DFT results

When Rb2HgGeSe4 (I-42m) (-1% biaxial strain in the (100) plane) is calculated with HSE06, the theoretical E_g^dir is 2.701 eV.
We ran HSE06 on CsAlS2 (C2/c, No. 15) and found that its theoretical E_g^dir is 4.567 eV.
When Cs2AgBiCl6 double perovskite (Fm-3m) is calculated with LDA, the theoretical E_g^dir is 2.572 eV.
When KGaPH (P3m1, No. 156) is calculated with MS2, the theoretical E_g^dir is 2.307 eV.
We ran HSE06 on TeSe3O12 (P2, No. 3) (+1.5% shear strain between [001] and [010]) and found that its theoretical E_g^dir is 2.814 eV.
When elemental silicon (P21/m, No. 11) (at 2 GPa) is calculated with HSE06, the theoretical E_g^dir is 0.797 eV. Experiment gives Si (Fd-3m) at ambient pressure a smallest direct gap of 3.4 eV (300 K).
When Pb2MgSnTe4 (P4mm, No. 99) is calculated with PBEsol (remark: doubtful: the gap is so narrow that the bands may be crossed or inverted), the theoretical E_g^dir is 0.211 eV.
We ran r2SCAN on CdZnS2 (P3m1) (+2% biaxial strain in the (0001) plane, other dimensions held) and found that its theoretical E_g^dir is 1.815 eV.